Calculated properties

| Crystal | Space group | Case | Method | Remark | Result |
|---|---|---|---|---|---|
| Si₄₀O₇₀ model of amorphous SiOₓ with x = 1.75 | - | one He atom, energetically preferred site in one glass model, centered 3.16 Å from the nearest atom of the unperturbed network, closest approach He–O at 3.15 Å | rev-vdW-DF2 on r²SCAN+rVV10 geometries | not checked against measurements; the glass is a bond-switching model | incorporation energy relative to the isolated gas species (negative if bound) -0.06 eV |
| W (wolfram) | Pm-3n, no. 223 | substitutional lithium dopant, most stable of the symmetry-inequivalent sites | optB86b-vdW on r²SCAN geometries | not checked against measurements | Li defect formation energy (reference: elemental bulk Li) 1.97 eV |
| Ru₂Al₃ | I4/mmm, no. 139 | interstitial phosphorus, energetically preferred site, P with 2 Al and 4 Ru neighbors, referenced to P2 gas | DFT (r2SCAN) | not checked against measurements | E_sol (no ZPE) 1.65 eV; heat of solution with zero-point correction 1.71 eV |
| AuAl₂ (gold dialuminide) | Fm-3m, no. 225 | silicon-on-gold substitution, chemical-potential range limited by precipitation of the pure elements or by vacancies forming spontaneously, without other compounds as competing phases | RPBE on r²SCAN geometries | not checked against measurements | dissolution energy of Si from bulk Si (Au-rich) 1.51 eV; dissolution energy of Si from bulk Si (Al-rich) 0.26 eV |
| TaSi₂ (tantalum disilicide) | P6₂22, no. 180 | rhenium-on-tantalum substitution | PBEsol on r²SCAN geometries | not checked against measurements | dissolution energy of Re with elemental bulk Re and Ta as reference states 0.80 eV |
| TaN | P-62m | Pd on N's site | DFT (r2SCAN) | not checked against measurements; may not be converged with the cell's size | solution energy of Pd relative to bulk Pd and N₂ 8.23 eV |
| Mo₂C (molybdenum hemicarbide) | Pbcn, no. 60 | silicon-on-carbon substitution | optB86b-vdW on r²SCAN geometries | not checked against measurements | solution energy of Si relative to bulk Si and diamond 3.22 eV |
| vitreous As₂Se₃ | - | one CH4 molecule, energetically preferred site in one glass model, centered 2.57 Å from the nearest atom of the unperturbed network, closest approach H–Se at 2.80 Å | r²SCAN on r²SCAN+rVV10 geometries | not checked against measurements; a learned potential made the glass | incorporation energy relative to the isolated gas species (negative if bound) 0.23 eV |
| PtAl₂ (platinum dialuminide) | Fm-3m, no. 225 | rhodium-on-platinum substitution, chemical-potential range limited by precipitation of the pure elements or by vacancies forming spontaneously, without other compounds as competing phases | RPBE on r²SCAN geometries | not checked against measurements | dissolution energy of Rh from bulk Rh (Pt-rich) 0.69 eV; dissolution energy of Rh from bulk Rh (Al-rich) -1.94 eV |
| interstitial Ni atom in a-SiOₓ (x = 1.5) | - | total cell charge 0, mean over cells of the lowest-energy site | HSE06 on r²SCAN geometries | not checked against measurements; the glass is a bond-switching model | solution energy relative to a free Ni atom -1.86 eV |
| vitreous TiSi₂O₆ | - | one Xe atom, energetically preferred site in one glass model, centered 3.06 Å from the nearest atom of the unperturbed network, closest approach Xe–O at 3.22 Å | r²SCAN on r²SCAN+rVV10 geometries | not checked against measurements; a learned potential made the glass | incorporation energy relative to the isolated gas species (negative if bound) 0.12 eV |
| NbN | P-6m2 | Ag on N's site | RPBE on r²SCAN geometries | not checked against measurements | solution energy of Ag relative to bulk Ag and N₂ 10.65 eV |
| V₂AlC (vanadium aluminium carbide) | P6₃/mmc, no. 194 | titanium-on-vanadium substitution | PBEsol on r²SCAN geometries | not checked against measurements | dissolution energy of Ti with elemental bulk Ti and V as reference states -0.36 eV |
| Ni₃Si (trinickel silicide) | Pm-3m, no. 221 | interstitial rhenium | DFT (r2SCAN) | not checked against measurements; it pushes an atom of Ni off its site | Re defect formation energy (reference: elemental bulk Re) 5.12 eV |
| Ta₄N₅ | I4/m, no. 87 | fluorine trapped by the tantalum vacancy, F coordinated by 2 Ta and 3 N, vacancy formation energy included, F referenced to F₂ gas and removed Ta to elemental Ta | DFT (r2SCAN) | not checked against measurements | E_sol (no ZPE) 0.89 eV; heat of solution with zero-point correction 0.94 eV |
| Ta₄N₃ | I4/mmm, no. 139 | iridium-on-nitrogen substitution, B1-derived structure with ordered vacancies, energetically preferred inequivalent site | optB86b-vdW on r²SCAN geometries | not checked against measurements | solution energy of Ir relative to bulk Ir and N₂ 7.22 eV |